When Mo1 Ta1 W2 in C2/m, #12 is calculated with GGA-PBEsol (remark: without LO-TO splitting), the highest Γ-point phonon frequency is 248 1/cm.